* zinc-blende boron nitride, sulfur–hydrogen defect pair (S_N–H_i), charge 0, atom: B with 1 H at 1.14 Å, 3 N at 1.57 Å and 1 S at 2.00 Å, 1.1 Å from the defect: r2SCAN net Bader charge on B in the ground state 2.08 e, B Bader charge variation ΔQ with respect to the perfect lattice -0.11 e
* H-saturated Si(100)-2×1 (two H per dimer, one on each Si), band of the symmetric C-H stretch of CH3 bonded to C (one mode per cell) at the reacting site after the step Si-H* + Si(nPr)Cl3 → Si-Si(nPr)Cl2* + HCl, cell area 1.2 nm²: PBEsol (remark: not checked against measurements; the product may have lower forms) out-of-plane IR intensity per cell 6.1 km/mol
* amorphous In-Zn oxide (In:Zn = 5:1), In atom (bonded to 6 O at 2.12 to 2.34 Å) (the 2nd highest in coupling of 3 such), defect-free, quenched sample 4: r2SCAN (remark: such values missed their lab check, which had only other elements; a learned potential made the glass; the sign means little, as η is near 1) ¹¹⁵In nuclear quadrupole coupling constant (C_Q) -128 MHz, quadrupolar asymmetry 0.99
* reaction Rh(acac)3* → Rh(CH3C(O)CC(CH3)O)(acac)2* + H* on Al/Rh-terminated RhAl(110), acac: acetylacetonate: rev-vdW-DF2 (remark: this method puts whole depositions too far uphill; the surface itself rearranges; close to its periodic image, so may depend on the cell's size) reaction energy with each species adsorbed separately -1.89 eV